compound  space group  case  theory  remark  result
subsurface interstitial O under the Cu(110) surface  -  1.8 O atoms/nm², most stable site 2.15 to 4.3 Å deep  rev-vdW-DF2  -  vibrational frequency of O in the fixed host (lowest of three modes) 376 cm⁻¹; vibrational frequency of O in the fixed host (middle of three modes) 382 cm⁻¹; vibrational frequency of O in the fixed host (highest of three modes) 388 cm⁻¹
pair of neutral P and Pt atoms in vacuum  -  lowest electronic state obtained, classical binary collision, repulsive part of the potential only, energy in the centre-of-mass frame  scalar-relativistic MP2  not checked against measurements  momentum-transfer cross section (at 100 eV) 3.93 Å²; momentum-transfer cross section (at 300 eV) 2.53 Å²; momentum-transfer cross section (at 1000 eV) 1.35 Å²
aqueous reaction HF + H11N7Si4 (SMILES N[Si]12N[SiH]3N[SiH](N[SiH](N3)N1)N2) → H12FN7Si4 (SMILES N[SiH]1N[SiH]2N[SiH](N1)N[Si](N)(F)N2)  -  un-ionized molecules at 1 M in pure water, without explicit solvation  ωB97M-V/C-PCM//B3LYP-D4  checked against only a few measurements  Gibbs energy of reaction at 25 °C -132.9 kJ/mol
ion-pair production in the gas phase (e + HNO → NH⁺ + O⁻ + e)  -  -  ωB97M-V//ωB97X-D3(BJ)  not checked against measurements; a ground state's spin is unsure  thermochemical threshold energy at 0 K 17.07 eV
θ-TaN(0001), with a full layer of NH in the places of the next N  -  surface Ta atom (bonded to 6 N; 4.1 Å below the surface's top heavy atom; one of 12 alike)  r²SCAN+rVV10  an idealized termination  shortest bond length Ta-N 2.20 Å; longest bond length Ta-N 2.23 Å
GaN  -  F substituting for N (F_N), neutral, off-site F, vacancy–interstitial-like, defect concentration 1×10²⁰ cm⁻³, directionally averaged  r²SCAN + T-matrix and Boltzmann transport  this method missed its lab check; rough, as an atom is too loosely held to be harmonic  lattice thermal conductivity at 300 K (with only the defect's mass change) 239 W/(m K); lattice thermal conductivity at 300 K (with only the defect's force-constant change) 75.9 W/(m K)
surface reaction cyclo[CCCH(O)CHCHCH](a) → CHCHCHCCCHO(a) on the Ir(211) facet  -  -  harmonic transition-state theory on r²SCAN+rVV10//rev-vdW-DF2  the same calculation in rev-vdW-DF2 missed its lab check on barriers  log10 of the forward rate constant in s⁻¹ (200 °C) 4.7; log10 of the forward rate constant in s⁻¹ (300 °C) 6.2; log10 of the forward rate constant in s⁻¹ (400 °C) 7.3; log10 of the backward rate constant in s⁻¹ (300 °C) 2.8
monoclinic ZrO2  P21/c  Al on Zr's site next to interstitial H, charge -2  r2SCAN  -  Bader charge of O (one atom 0.4 Å from the defect's centre) -1.43 e; Bader charge of Zr (one atom 1.9 Å from the defect's centre) 2.57 e; Bader charge of Zr (one atom 2.2 Å from the defect's centre) 2.62 e; Bader charge of O (one atom 2.3 Å from the defect's centre) -1.43 e; Bader charge of Zr (one atom 2.4 Å from the defect's centre) 2.61 e; Bader charge of O (one atom 2.4 Å from the defect's centre) -1.29 e
bare Ru(0001)  -  surface Ru atom (bonded to H and 9 Ru; level with the adsorbate-free surface's top heavy atom; one of 2 alike) beside reacted PhSH (split into C6H5S (on Ru) and H (on Ru)), coverage 0.99 per nm²  r²SCAN+rVV10  other products may be lower  bond length Ru-H 1.92 Å; shortest bond length Ru-Ru 2.55 Å; longest bond length Ru-Ru 2.79 Å
gaseous Ir(SiH3)  -  name: (silyl)iridium  binary-encounter-Bethe (BEB) theory on Hartree-Fock orbitals with an ωB97M-V threshold  not checked against measurements; Hartree-Fock's electronic state may differ from DFT's  total electron-impact ionization cross section at 10 eV 0.214 Å²; total electron-impact ionization cross section at 12 eV 1.02 Å²; total electron-impact ionization cross section at 15 eV 2.96 Å²; total electron-impact ionization cross section at 20 eV 5.75 Å²; total electron-impact ionization cross section at 30 eV 9.12 Å²; total electron-impact ionization cross section at 50 eV 11.2 Å²
ZrSiO₄  I4₁/amd, #141  Nb substituting for Si (Nb_Si)  r2SCAN  -  Bader charge of the Nb atom (defect charge +1) 2.73 e; Bader charge of the Nb atom (defect charge 0) 2.38 e; Bader charge of the Nb atom (defect charge -1) 2.05 e
C₆H₄N₃ monoanion in an aqueous medium  -  singlet; ligand, in any protonation state: benzotriazole  B3LYP-D4/C-PCM with no outer waters  -  zero-point energy 244.1 kJ/mol
scission of CH₃NH₂* into CH₂NH₂* and H* on the (011) face of IrSi terminated by Si (axes b < a < c)  -  -  optB88-vdW//rev-vdW-DF2  not checked against measurements  reaction energy (each species adsorbed separately) 0.51 eV
hydroxylated monoclinic HfO₂(-111) slab carrying 2.3 bridging and 2.3 terminal OH groups per square nanometer  -  band of the bend of OH bonded to two Hf (the higher in wavenumber of 2 such; one mode per cell) at the reacting site before the step Mo(CO)6 → Mo(CO)5* + CO, 1.3 nm² surface cell  r²SCAN+rVV10  not checked against measurements  infrared intensity (per cell, field normal to the surface) 0.4 km/mol
Al2O3  -  recoiling Al atom, corundum structure, bonded to 6 O, 190-atom cell at 0 K, kicked about 3° off [0001], 46° from pointing at a bonded neighbour, on a line that passes 0.1 Å from the Al atom 2.6 Å ahead, one trajectory after a recoil of 27.1 eV  r²SCAN molecular dynamics  -  kinetic energy of the struck atom (at 3.23 fs) 24.67 eV; kinetic energy of the struck atom (at 4.86 fs) 21.34 eV; kinetic energy of the struck atom (at 7.41 fs) 14.03 eV; kinetic energy of the struck atom (at 11.43 fs) 3.55 eV; kinetic energy of the struck atom (at 16.98 fs) 0.04 eV; kinetic energy of the struck atom (at 23.99 fs) 0.83 eV
SiH₂OH(a) → SiH₂(a) + OH(a) on the tungsten (110) surface  -  -  optB88-vdW//rev-vdW-DF2  the same calculation in rev-vdW-DF2 missed its lab check  activation barrier from the adsorbed reactant 0.55 eV
the gas-phase reaction AsH2(tBu) + HF → AsH2F + isobutane  -  -  ωB97M(2)//PBE0-D3(BJ)  not checked against measurements; the barrier from the reactants' complex may be much higher  activation enthalpy at 298 K (one step, from separated reactants) 233.1 kJ/mol
shorted MIM capacitor with a wurtzite AlN(0001) dielectric and Rh(001) electrodes  -  8-cation-plane slab, fcc Rh epitaxially strained to the slab, atomically abrupt contacts, no domain walls  PBEsol on r²SCAN+rVV10 geometries  the same calculation in r2SCAN+rVV10 missed its lab check; includes any change in the interface's bonding  change in the electron barrier on polarization switching (pointing away from the electrode minus toward it) 0.07 eV
ZnO:Zr (P63mc, [Zr] = 2.6×10²¹ cm⁻³, 6.25% of Zn sites)  -  periodically repeated neutral dopants, lattice constants fixed at the undoped r2SCAN values, no SOC  LAK on r²SCAN geometries  not checked against measurements  calculated band gap of the undoped host 1.464 eV
otherwise H-covered Si(001) with a (2×1) reconstruction  -  reaction SiHCl3(g) → SiHCl2* + Cl* (dissociative adsorption; SiHCl2 goes to the Ge atom and Cl to the Si atom) at the two atoms of one dimer (bare Si and bare Ge), 2.36 nm² supercell  HSE06-D3(BJ)//r²SCAN+rVV10  not checked against measurements  adsorption energy before reaction (negative if bound) -0.54 eV; reaction energy (from the separated reactants to the product) -2.40 eV
gaseous TiCl2(NSi2H6)  -  name: dichloro(disilylamido)titanium  ωB97M-V//ωB97X-D3(BJ)  not checked against measurements  adiabatic ionization energy (the cation is rearranged) 7.49 eV
YGe3  Cmcm  r2SCAN structure, axes c < a < b  HSE06  -  product ρλ of resistivity and mean free path (constant mean free path, along a) 12.8 ×10⁻¹⁶ Ω m²; product ρλ of resistivity and mean free path (constant mean free path, along b) 41.4 ×10⁻¹⁶ Ω m²; product ρλ of resistivity and mean free path (constant mean free path, along c) 12.2 ×10⁻¹⁶ Ω m²; product ρλ of resistivity and mean free path (constant mean free path, from the conductivity's mean over directions) 16.3 ×10⁻¹⁶ Ω m²
O⁺ fragment ion production via e⁻ + ZrOCl₂ → ZrCl₂ + O⁺ + 2e⁻ in the gas phase  -  -  CCSD(T)//ωB97X-D3(BJ)  not checked against measurements  thermochemical threshold energy at 0 K 21.21 eV
missing oxygen atom in amorphous In-Zn oxide with an In-to-Zn atomic ratio of 5:1  -  simulation cell of 174 atoms, sample ID 4  HSE06 (relaxed in HSE06)  a learned potential made the glass; not checked against measurements; the RPA puts such levels lower in energy  transition level below conduction band (+2/0, between each charge's most stable site) -0.56 eV